first intermediate in the aqueous cleavage of the Si-Si bond of Si(SiH3)2(OH)-SiH3 (a cluster model of silicon) by F⁻, 6 further explicit waters, etchant at 1 mol/L, associative path; at this point: adduct by B3LYP-D4/C-PCM → Si-Si distance (bond to the leaving group) 2.477 Å, Si-F distance (new bond) 1.847 Å, angle between the new bond and the bond to the leaving group 178 degrees